DFT results

GeHg$_2$Te$_4$ in #82, V$_\text{Ge}$[0], Ge-rich conditions
functional: r2SCAN+rVV10
defect formation energy: 1.9 eV

Mg$_2$Sc$_2$Y (151) in #63
functional: GGA-PBEsol
surface energy: 1.1 J/m2